First-principles data

- Sr<sub>2</sub>LiO<sub>2</sub>I (R-3m, #166): r2SCAN meta-GGA m<sub>e</sub>* 0.48 mₑ